transition-state theory on rev-vdW-DF2//r2SCAN+rVV10 gives bis(cyclopentadienyl)ruthenium adsorbed on a full inhibitor layer of pyridine (bound by pyridine → pyridine*; 2.5 per nm²), less one molecule per cell, on Ru(0001) (clean surface) (1.57 nm² supercell, gas pressure 10 Pa) (remark: not checked against measurements; with estimated vibrations) a log10 of the fractional coverage of physisorbed or chemisorbed intact molecules in equilibrium with the gas at 250 °C, not counting reactions of -6.6.
transition-state theory on optB88-vdW//r2SCAN+rVV10 gives HfCl4 adsorbed on a full inhibitor layer of acetic acid (bound by AcOH + OH* → C2H3O2* + H2O; 4.1 per nm²) on amorphous MoO3 with 4.1 OH/nm² (model of the native oxide on Mo) (1.46 nm² supercell, gas pressure 10 Pa) (remark: not checked against measurements; a structure isn't fully relaxed; one patch of a glass that a learned potential made; the reference layer relaxed to a lower form; with estimated vibrations) a log10 of the fractional coverage of physisorbed or chemisorbed intact molecules in equilibrium with the gas at 250 °C, not counting reactions of -1.7.
transition-state theory on rev-vdW-DF2//r2SCAN+rVV10 predicts that bis(cyclopentadienyl)dihydridomolybdenum adsorbed on a full inhibitor layer of (dimethylamino)trimethylsilane (bound by SiMe3(NMe2) → SiC5H14N* + ½ H2; 2.0 per nm²) on W(110) (clean surface) (1.48 nm² supercell, gas pressure 10 Pa) (remark: not checked against measurements; with estimated vibrations) has a log10 of the fractional coverage of physisorbed or chemisorbed intact molecules in equilibrium with the gas at 250 °C, not counting reactions of -8.5.
transition-state theory on HSE06-D3(BJ)//r2SCAN+rVV10 gives pentakis(dimethylamido)tantalum adsorbed on a-HfO2 with a surface OH coverage of 6.7 per nm² (1.19 nm² supercell, gas pressure 10 Pa) (remark: not checked against measurements; a lower, reacted state exists; one patch of a glass that a learned potential made) a log10 of the fractional coverage of physisorbed or chemisorbed intact molecules in equilibrium with the gas at 250 °C, not counting reactions of -3.1.
transition-state theory on rev-vdW-DF2//r2SCAN+rVV10 predicts that MoO2Cl2 adsorbed on a full inhibitor layer of (3-aminopropyl)triethoxysilane (bound by APTES + H* → SiC7H18NO2* + C2H6O; 1.4 per nm²), less one molecule per cell, on a-SiO2 with a surface OH coverage of 4.1 per nm² (1.45 nm² supercell, gas pressure 10 Pa) (remark: not checked against measurements; one patch of a glass that a learned potential made; the slab has a lower form; with estimated vibrations) has a log10 of the fractional coverage of physisorbed or chemisorbed intact molecules in equilibrium with the gas at 400 °C, not counting reactions of -7.3.
transition-state theory on rev-vdW-DF2//r2SCAN+rVV10 gives bis(cyclopentadienyl)ruthenium adsorbed on a full inhibitor layer of acetic acid (bound by AcOH → C2H3O2* + ½ H2; 6.7 per nm²) on Cu(111) (clean surface) (1.48 nm² supercell, gas pressure 10 Pa) (remark: not checked against measurements; with estimated vibrations) a log10 of the fractional coverage of physisorbed or chemisorbed intact molecules in equilibrium with the gas at 250 °C, not counting reactions of -9.7.
transition-state theory on rev-vdW-DF2//r2SCAN+rVV10 predicts that (benzene)(1,3-cyclohexadiene)ruthenium adsorbed on a full inhibitor layer of bis(dimethylamino)dimethylsilane (bound by SiMe2(NMe2)2 → SiC4H12N* + C2H6N*; 1.1 per nm²), less one molecule per cell, on bare TiN(100) slab (1.78 nm² supercell, gas pressure 10 Pa) (remark: not checked against measurements; with estimated vibrations) has a log10 of the fractional coverage of physisorbed or chemisorbed intact molecules in equilibrium with the gas at 250 °C, not counting reactions of -7.2.
transition-state theory on rev-vdW-DF2//r2SCAN+rVV10 gives HfCl4 adsorbed on a full inhibitor layer of acetic acid (bound by AcOH → C2H3O2* + ½ H2; 7.2 per nm²), less one molecule per cell, on Pt(111) (clean surface) (1.67 nm² supercell, gas pressure 10 Pa) (remark: not checked against measurements; with estimated vibrations) a log10 of the fractional coverage of physisorbed or chemisorbed intact molecules in equilibrium with the gas at 250 °C, not counting reactions of -6.4.
transition-state theory on optB88-vdW//r2SCAN+rVV10 gives MoOF4 adsorbed on a full inhibitor layer of acetylacetone (enol) (bound by Hacac + NH2* → C5H7O2* + NH3; 3.4 per nm²), less one molecule per cell, on a-Si3N4 with an areal density of 4.3 per nm² for NH2 and 4.3 per nm² for NH (1.16 nm² supercell, gas pressure 10 Pa) (remark: not checked against measurements; one patch of a glass that a learned potential made; the slab has a lower form; with estimated vibrations) a log10 of the fractional coverage of physisorbed or chemisorbed intact molecules in equilibrium with the gas at 400 °C, not counting reactions of -4.0.
transition-state theory on r2SCAN+rVV10 gives MoCl5 adsorbed on a full inhibitor layer of bis(dimethylamino)dimethylsilane (bound by SiMe2(NMe2)2 + H* → SiC4H12N* + C2H7N; 1.8 per nm²), less one molecule per cell, on amorphous Al2O3 with 7.2 OH per nm² (1.11 nm² cell, gas at 10 Pa) (remark: not checked against measurements; one patch of a glass that a learned potential made; the slab has a lower form; with estimated vibrations) a log10 of the fractional coverage of physisorbed or chemisorbed intact molecules in equilibrium with the gas at 400 °C, not counting reactions of -1.0.
transition-state theory on r2SCAN+rVV10 gives HfCl4 adsorbed on Mo(110), with half a layer of O in threefold hollows (2×1) (1.12 nm² cell, gas at 10 Pa) (remark: not checked against measurements) a log10 of the fractional coverage of physisorbed or chemisorbed intact molecules in equilibrium with the gas at 250 °C, not counting reactions of 0.0.
transition-state theory on HSE06-D3(BJ)//r2SCAN+rVV10 predicts that H2O adsorbed on a full inhibitor layer of trimethoxy(propyl)silane (bound by Si(nPr)(OMe)3 + H* → SiC5H13O2* + CH4O; 2.0 per nm²) on a-TiO2 with a surface OH coverage of 4.1 per nm² (1.46 nm² supercell, gas pressure 10 Pa) (remark: r2SCAN+rVV10 missed its lab check on layers' densities and losses; one patch of a glass that a learned potential made; the reference surface relaxed to a lower form) has a log10 of the fractional coverage of physisorbed or chemisorbed intact molecules in equilibrium with the gas at 250 °C, not counting reactions of -4.9.
transition-state theory on ωB97M-V//r2SCAN+rVV10 gives methoxo(methyl)bis(methylcyclopentadienyl)hafnium adsorbed on Si(100)-(2×1):H with one H per dimer atom (1.18 nm² supercell, gas pressure 10 Pa) (remark: not checked against measurements) a log10 of the fractional coverage of physisorbed or chemisorbed intact molecules in equilibrium with the gas at 250 °C, not counting reactions of -7.4.
transition-state theory on r2SCAN+rVV10 gives MoO2Cl2 adsorbed on a full inhibitor layer of butylphosphonic acid (bound by BuPO3H2 + OH* → PC4H10O3* + H2O; 4.5 per nm²) on hydroxylated monoclinic ZrO2(-111) facet bearing 4.5 bridging OH groups per square nanometer (1.33 nm² supercell, gas pressure 10 Pa) (remark: not checked against measurements; the reference layer relaxed to a lower form; with estimated vibrations) a log10 of the fractional coverage of physisorbed or chemisorbed intact molecules in equilibrium with the gas at 400 °C, not counting reactions of -9.5.
transition-state theory on rev-vdW-DF2//r2SCAN+rVV10 predicts that tricarbonyl(trimethylenemethane)ruthenium adsorbed on a full inhibitor layer of acetylacetone (enol) (bound by Hacac + OH* → C5H7O2* + H2O; 3.1 per nm²) on a-Ta2O5 with a surface OH coverage of 4.7 per nm² (1.27 nm² supercell, gas pressure 10 Pa) (remark: not checked against measurements; one patch of a glass that a learned potential made; the slab has a lower form; with estimated vibrations) has a log10 of the fractional coverage of physisorbed or chemisorbed intact molecules in equilibrium with the gas at 250 °C, not counting reactions of -8.4.
transition-state theory on rev-vdW-DF2//r2SCAN+rVV10 gives aniline adsorbed on pristine C54-TiSi2(001) (1.57 nm² supercell, gas pressure 10 Pa) (remark: not checked against measurements; includes a rearrangement of the surface; the slab has a lower form) a log10 of the fractional coverage of physisorbed or chemisorbed intact molecules in equilibrium with the gas at 250 °C, not counting reactions of -0.2.